HoAlGeO [P4/nmm] by r²SCAN => heat of formation -1.85 eV/atom
Sr2Ti3O8 [C2/m] by r²SCAN => heat of formation -3.38 eV/atom
Sm3GeC [Pm-3m] by r²SCAN => heat of formation -0.54 eV/atom
tetragonal SiS2 [I-42d] by r²SCAN => heat of formation -0.74 eV/atom; vs lab value: SiS2 (Ibam): formation enthalpy = -250.6 kJ/mol (298 K)
HgO [C2/c] by r2SCAN+rVV10 => heat of formation -0.45 eV/atom; vs lab value: HgO (Pnma): formation enthalpy = -90.79 kJ/mol, or -0.4705 eV/atom (298 K)
Ba2CaI3Br3 [P-62m] by r2SCAN+rVV10 => heat of formation -2.23 eV/atom
AsSBr [Ama2] by HSE06+D3 => heat of formation -0.23 eV/atom
La3Au [Cmcm] by r²SCAN => heat of formation -0.46 eV/atom